[r2SCAN+rVV10] SiBiP in Pc, no. 7: states at Fermi level with spin-orbit coupling = 0.15 per eV per atom
[DFT-r2SCAN] WNi2Rh in I-4m2, no. 119: states at Fermi level with spin-orbit coupling = 0.61 per eV per atom, cohesive energy with spin-orbit coupling = 5.62 eV/atom